According to r²SCAN+rVV10 + SOC, Y substituting for Te in free-standing monolayer 2H-MoTe2 (remark: such values missed their lab check) has a (+/0) CTL above the VBM of 0.11 eV, a (+/0) CTL below the CBM of 0.92 eV, an absolute (+1/0) transition level (vacuum level = 0) of -4.83 eV, a (0/-) CTL above the VBM of 0.83 eV, a (0/-) CTL below the CBM of 0.21 eV and an absolute (0/-1) transition level (vacuum level = 0) of -4.11 eV. According to r²SCAN-D4//ωB97X-D3(BJ), the gas-phase dissociation Al(NMe3) → Al + NMe3 (remark: not checked against measurements) has a BDE at 0 K of 0.70 eV. According to LAK + Boltzmann transport with a constant mean free path, PdBe5 intermetallic [F-43m] (r2SCAN structure) (remark: the same calculation in r2SCAN missed its lab check) has a 295 K Hall concentration (unsigned, from the mean Hall coefficient) of 1.09 ×10²² cm⁻³ and a μ_H/λ at 295 K (mean free path λ in nm) of 2.51 cm²/Vs. At the transition-state theory on optB88-vdW//r²SCAN+rVV10 level, bis(ethylbenzene)molybdenum adsorbed on a full inhibitor layer of aniline (bound by aniline + OH* → C6H6N* + H2O; 4.5 per nm²) on amorphous Al2O3 film surface with an areal OH density of 7.2/nm² (1.11 nm² cell) (remark: not checked against measurements; crowded by its periodic images; one patch of a glass that a learned potential made; the slab has a lower form; with estimated vibrations) shows an activation energy for molecular desorption from the Arrhenius equation at 250 °C of 0.88 eV, a log10(k_des/s⁻¹) for molecular desorption at 150 °C of 8.0, a log10(k_des/s⁻¹) for molecular desorption at 250 °C of 10.0 and a log10(k_des/s⁻¹) for molecular desorption at 350 °C of 11.3. At the HSE06 on r²SCAN+rVV10 geometries level, antipolar orthorhombic (Pbca) ZrO2 with La on 12.5% of the cation sites and compensating vacancies on 3.12% of the O sites, with the dopants clustered on neighbouring sites (stress-free, Zr28La4O62 cell) (remark: not checked against measurements; the polar phase is strongly distorted) shows a ΔE relative to the polar Pca2_1 phase of -10.4 meV per formula unit. At the PBE0-D3(BJ)//ωB97X-D3(BJ) level, the gas-phase ion-pair formation e⁻ + GeCl3(dmae) → GeCl2(dmae)⁺ + Cl⁻ + e⁻ (dmae: 2-dimethylaminoethoxo) (remark: not checked against measurements) shows a thermodynamic threshold (T = 0 K) of 5.87 eV. At the scalar-relativistic CCSD(T) level, an isolated Ge⁰–Ir⁰ atom pair (lowest electronic state found, head-on collision, by centre-of-mass energy) (remark: not checked against measurements; lacks spin-orbit coupling, which matters here) shows a closest-approach distance at 1 eV of 1.721 Å, a closest-approach distance at 3 eV of 1.670 Å, a closest-approach distance at 10 eV of 1.548 Å, a closest-approach distance at 30 eV of 1.372 Å, a closest-approach distance at 100 eV of 1.135 Å and a closest-approach distance at 300 eV of 0.903 Å. According to rev-vdW-DF2//r²SCAN+rVV10, the reaction NMe3 → C3H8N* + H* (by C-H scission; NMe3 = trimethylamine) on Ru (0001), bare (1.01 nm² cell) (remark: r2SCAN+rVV10 missed its lab check on barriers) has a surface reaction barrier starting from the adsorbed state of 0.64 eV and an apparent barrier (transition state vs. separated reactants) of -0.64 eV. According to ωB97M-V//ωB97X-D3(BJ), gaseous NbF3Cl2 (name: dichlorotrifluoroniobium) (remark: not checked against measurements) has an IE_v of 12.62 eV, an adiabatic ionization energy (AIE) of 10.90 eV, a vertical electron affinity of 2.01 eV, an adiabatic electron affinity of 2.90 eV and a vertical detachment energy (VDE) of the anion of 3.45 eV. According to r²SCAN+rVV10, Hf0.5Zr0.5O2 (polar orthorhombic Pca2₁) doped with Y on 6.25% of the cation sublattice and charge-balanced by vacancies on 1.56% of O sites ((001) film at -1% biaxial strain, one quasi-random Hf15Zr15Y2O63 cell, single domain, axis 1 the long one and 3 along the polarization as counted from fluorite) (remark: not checked against measurements) has a d33,f (clamped film, out-of-plane) of -2.98 pm/V. According to scalar-relativistic MP2, an isolated pair of neutral C and Os atoms (lowest electronic state found, head-on collision, by centre-of-mass energy) (remark: not checked against measurements) has a closest-approach distance at 1000 eV of 0.4422 Å and a closest-approach distance at 3000 eV of 0.2948 Å. According to optB88-vdW//rev-vdW-DF2, SiF2* → SiF* + F* on Si-terminated C54-TiSi2(111) (17.6 preadsorbed Si/nm²) (1.36 nm² cell) (remark: not checked against measurements; the surface itself rearranges; the layer rearranges into a lower form than its reference; the layer has a lower arrangement that the search missed; the search may have missed a lower arrangement of the layer) has a surface reaction energy ΔE, each adsorbate in its own cell of 0.20 eV. At the rev-vdW-DF2 level, the reaction Co(CH2CHCH2)* → Co* + CH2CHCH2* on Al/Co-terminated CoAl(110) (remark: this method missed its lab check; the program warned about an electronic state; the saddle has no imaginary mode on a rigid slab) shows a reaction barrier measured from the adsorbed reactant of 0.65 eV. According to rev-vdW-DF2, the Al_Zr defect 1.1 Å beneath the Si-terminated (021) surface of ZrSi2 (axes c < a < b) (remark: this method missed its lab check on pure metals) has a formation energy of substitutional Al on the Zr site (referenced to the elemental solids) of 2.64 eV. According to ωB97M-V/SMD//B3LYP-D4, the breaking of the W-O bond in a cluster model of WO3, WO2(OH)-OWO2OH, on reaction with HF in the aqueous phase (3 further explicit waters, etchant at 1 mol/L, a path on which the metal first binds the new group) (remark: this method missed its lab check; in ωB97M-V/SMD it lies below a neighboring minimum, so is no barrier from that side; includes the metal's uptake of water; the metal may hold too few waters; forms with a further bridge, which can be much lower, were left out) has a Gibbs free energy of the first transition state (W-F bond formation) relative to the separated reactants at 25 °C of -15.1 kJ/mol. According to r²SCAN-D4//ωB97X-D3(BJ), the loss of CO from MoCl(CO)2 to give MoCl(CO) in the gas phase (remark: not checked against measurements; a ground state's spin is unsure) has a BDE at 0 K of 1.53 eV.